{"formula": "amorphous Ca0.8B0.2O1.1 on GaN", "xc": "r2SCAN with hybrid band edges", "remark": "a learned potential made the glass; this method failed a lab check: barrier for electrons", "electron barrier [eV]": 1.483}
{"formula": "amorphous Zr0.9Ti0.1O2 on GaN", "xc": "r2SCAN with hybrid band edges", "remark": "a learned potential made the glass", "hole barrier [eV]": 1.106}
{"formula": "film of cubic YbHg (111) on trigonal MgAl2C2 (0001)", "xc": "r2SCAN+rVV10 with HSE06 band edges", "remark": "this method failed a lab check: a barrier's change between two metals on one substrate", "electron barrier [eV]": 1.47, "hole barrier [eV]": 1.06}
{"formula": "tetragonal Si3Ge (210) [diamond structure (310)]/monoclinic Al2O3 (100)", "xc": "r2SCAN+rVV10", "work of separation [J/m²]": 0.59, "shortest distance across [Å]": 1.78, "interface dipole [eV]": 1.08}
{"formula": "cubic ZrO2 (111)/monolayer SnS2", "xc": "r2SCAN+rVV10", "remark": "it rests on a soft mode; an idealized interface; this method failed its lab check", "inverse interface capacitance with relaxed ions [m²/F]": 4.6, "added equivalent oxide thickness with relaxed ions [Å]": 1.6}
{"formula": "tetragonal GeO2 (110)/orthorhombic CuSbS2 (001)", "xc": "r2SCAN+rVV10", "work of separation [J/m²]": 0.70, "shortest distance across [Å]": 2.03, "interface dipole [eV]": 0.46}
{"formula": "Cr3Si contact on Ge (001)", "xc": "r2SCAN with HSE06 band edges", "electron barrier [eV]": 0.49, "hole barrier [eV]": 0.16}
{"formula": "crystalline Mo3Ta/a-ZrO2 interface", "xc": "r2SCAN with HSE06 band edges", "remark": "a learned potential made the glass; doubtful", "hole barrier [eV]": 3.833}